Computed values

We ran DFT-PBEsol on a (0001)-oriented surface of Mn3Ir (P63/mmc) (8.0 Å thick film) (remark: doubtful) and found that its mean distance to the nearest neighbour is 2.363 Å, its distance between the film's outermost nuclei is 6.002 Å and its shortest distance between two atoms is 2.322 Å. When MgCdZn2O4 (I4/mmm) is calculated with DFT-PBEsol, the volume is 10.6 Å³ per atom. When wurtzite MgO (P63mc) is calculated with DFT-PBE, the static dielectric constant is 6.1. As measured, MgO (Fm-3m) has a static permittivity of 9.64. We ran SevenNet-l3i5 (machine-learned potential) on ZrTiN (Cmmm) and found that its formation energy is -1.29 eV per atom. We ran DFT-PBE on the (100) surface of HfSnO4 (Cmmm) (10.3 Å film) and found that its electron affinity is 6.23 eV. We ran DFT-PBEsol on a (11-20)-oriented surface of AlYO3 (P3m1) (8.3 Å thick film) and found that its theoretical smallest direct gap is 2.849 eV. We ran DFT-r2SCAN on the (010) surface of WNbO4 (Cmmm) (14.1 Å film) and found that its work function is 4.92 eV. When GeBiSbTe4 (P21/m) is calculated with HSE06@PBE, the theoretical band gap is 0.67 eV. Experiment gives GeBiSbTe4 (trigonal, R-3m) a band gap of 0.2 eV. We ran HSE06@PBE on a (100)-oriented surface of InGa2As3 (Imm2) (8.1 Å thick film) and found that its theoretical smallest direct gap is 1.764 eV. When a (11-20)-oriented surface of BiP (R3m) (6.1 Å thick film) is calculated with DFT-PBEsol, the electron affinity is 4.34 eV. When a (10-10)-oriented surface of CoCuSn2 (P-3m1) (13.8 Å thick film) is calculated with DFT-r2SCAN, the density of states within about 0.2 eV of the Fermi level is 0.651 states/eV per atom. We ran DFT-PBE on a (11-20)-oriented surface of LiCuCl2 (P3m1) (3.9 Å thick film) and found that its electron affinity is 2.62 eV. We ran DFT-PBEsol on a (10-10)-oriented surface of wurtzite BeO (P63mc) (14.0 Å thick film) and found that its mean distance to the nearest neighbour is 1.606 Å, its distance between the film's outermost nuclei is 12.38 Å and its shortest distance between two atoms is 1.502 Å. When SrAgSF (P4/nmm) is calculated with HSE06@PBE, the theoretical band gap is 2.31 eV. When a (001)-oriented surface of B-Ta2O5 (8.1 Å thick film) is calculated with PET-OMAD-S (machine-learned potential), the surface energy is 1.64 J/m². When a (11-20)-oriented surface of Nb2CN (P-6m2) (8.9 Å thick film) is calculated with DFT-PBEsol, the mean distance to the nearest neighbour is 2.138 Å, the distance between the film's outermost nuclei is 7.255 Å and the shortest distance between two atoms is 2.022 Å. When a neutral bismuth vacancy (site 2 of 4) in Bi2Se (P-3m1) (supercell size: 36 atoms) is calculated with DFT (LDA) (remark: doubtful), the density of states within about 0.4 eV of the Fermi level is 0.455 states/eV per atom. We ran DFT-PBEsol on a (11-20)-oriented surface of FePd (R-3m) (9.5 Å thick film) and found that its density of states within about 0.2 eV of the Fermi level is 0.879 states/eV per atom, its spin polarisation near the Fermi level is -67.91 % and its largest spin moment on one atom is 3.138 μB. When a (11-20)-oriented surface of Al5PAs3Sb (R3m) (8.2 Å thick film) is calculated with DFT (LDA), the ionization potential is 5.37 eV. When aluminum at the tin position in kesterite Cu2NiSnSe4 (1 in every 4 substituted) is calculated with DFT-PBEsol, the lattice constant a is 5.503 Å, the lattice constant c is 11.15 Å, the mean distance from the doped site to its 4 nearest neighbours is 2.423 Å and the change in volume per atom is -1.623 %. We ran MACE-MPA-0 (machine-learned potential) on a neutral P vacancy (site 2 of 2) in TiP (P63/mmc) (32-atom cell, P-rich) and found that its formation energy is 2.83 eV. When a (110)-oriented surface of H4NBr phase IV (11.2 Å thick film) is calculated with PBE+D3(BJ), the theoretical band gap is 3.74 eV. When a (010)-oriented surface of ordered Zr0.5Ti0.5Si (P21/m) (7.4 Å thick film) is calculated with PW91, the density of states within about 0.2 eV of the Fermi level is 0.587 states/eV per atom. When La2YNbO7 (Ama2) is calculated with SevenNet-0+D3(BJ) (machine-learned potential), the volume is 14.3 Å³ per atom. When neutral oxygen in an interstitial position in ordered Hf0.5Ti0.5Si2 (P-1) (36-atom host supercell, chemical potentials taken from the elemental phases) is calculated with DFT-r2SCAN (remark: doubtful: it includes the strain energy of another functional's geometry), the formation energy is -0.87 eV. When Ni substituting for Cd (site 2 of 3) in Mg2ZnCd3O6 (Cm) (1 in 6) is calculated with DFT-r2SCAN, the net spin moment of the cell is 2 μB and the largest spin moment on one atom is 1.560 μB. We ran DFT-r2SCAN on the (001) surface of ZnBi (Pbca) (8.2 Å film) and found that its electron affinity is 3.98 eV. When 9R-ZnS (R3m) is calculated with DFT (LDA), the theoretical band gap is 2.18 eV. Measurements on ZnS (zincblende, F-43m) find a band gap of 3.54 eV (300 K, direct). We ran HSE06@PBE on BaCa2S3 (P-3m1) and found that its theoretical smallest direct gap is 3.618 eV. When a substitutional hafnium impurity in fcc Ti (1 in every 27 substituted) is calculated with DFT-PBEsol, the density of states within about 0.4 eV of the Fermi level is 1.626 states/eV per atom. We ran MACE-MPA-0 (machine-learned potential) on NbW4 (I4/mmm) and found that its volume is 16.4 Å³ per atom. We ran vdW-DF-cx on a 2D sheet of PtPdTe2Se2 (Pm) (thickness 1 layer) (remark: doubtful) and found that its ionization potential is 5.56 eV.